First-principles data

1. Mn5Ga2Ge in I-4m2, -2% biaxial strain in the (001) plane: GGA-PBEsol (remark: not the ground state) strain component in the direction normal to (001) 2.707 %
2. Ti2TaSn in P4_2/mmc, -1% (001) biaxial strain: r²SCAN strain component in the direction normal to (001) 0.701 %